Crystal; Functional; Remark; Hopping barrier on the upper terrace [eV]; Hopping barrier along the step's foot [eV]; Barrier for descending the step by a hop, from its upper edge [eV]; Ehrlich-Schwoebel barrier by a hop (descent saddle less terrace saddle) [eV]; Barrier for descending the step by exchange, from its upper edge [eV]; Ehrlich-Schwoebel barrier by exchange (descent saddle less terrace saddle) [eV]
stepped Cu(100) with a single Cu adatom and a close-packed step having Ru at every second edge position; r2SCAN+rVV10; "this method missed its lab check on barriers; the added element's arrangement is assumed"; 0.617; 0.312; 0.772; 0.074; 0.339; -0.358